First-principles data

clean NiSi(010) (Pnma setting, b the shortest axis), surface Si atom (bonded to 4 Ni and Si, and to Zr of the adsorbate; 0.2 Å above the adsorbate-free surface's top heavy atom) beside intact adsorbed Zr(NMe2)4, adsorbate coverage of 0.44 per nm²
functional: r2SCAN+rVV10
remark: the thin slab distorts; the surface is metastable, as it has a lower form; partly dissociated, with a bond stretched by over 18%
minimum Si–Ni bond length: 2.27 Å
longest Si-Ni bond distance: 2.46 Å
Si–Si bond length: 2.49 Å
distance from surface Si to the bonded Zr atom of the adsorbate: 3.01 Å